Computed values

| compound | system | theory | remark | result |
|---|---|---|---|---|
| amorphous HfO2 with 6.7 OH/nm² | tetrakis(dimethylamido)molybdenum adsorbed, 1.19 nm² periodic slab, gas held at 10 Pa | transition-state theory on rev-vdW-DF2//r²SCAN+rVV10 | not checked against measurements; a structure isn't fully relaxed; one patch of a glass that a learned potential made | log10 θ_mol,eq (fractional, non-reactive) at 250 °C -10.9 |
| amorphous SiO2 with 4.1 OH/nm² | tricarbonyl(trimethylenemethane)ruthenium adsorbed on a full inhibitor layer of (dimethylamino)dimethyl(octyl)silane (bound by SiMe2(nOct)(NMe2) + H* → SiC10H23* + C2H7N; 2.8 per nm²), 1.45 nm² periodic slab, gas held at 10 Pa | transition-state theory on rev-vdW-DF2//r²SCAN+rVV10 | not checked against measurements; one patch of a glass that a learned potential made; the slab has a lower form; with estimated vibrations | log10 θ_mol,eq (fractional, non-reactive) at 250 °C -7.8 |
| clean TiN(100) | MoCl5 adsorbed on a full inhibitor layer of CF3C2H4SH (bound by CF3C2H4SH → C3H4SF3* + ½ H2; 5.6 per nm²), less one molecule per cell,, 1.78 nm² periodic slab, gas held at 10 Pa | transition-state theory on rev-vdW-DF2//r²SCAN+rVV10 | not checked against measurements; its electronic state is in doubt; with estimated vibrations | log10 θ_mol,eq (fractional, non-reactive) at 400 °C -10.8 |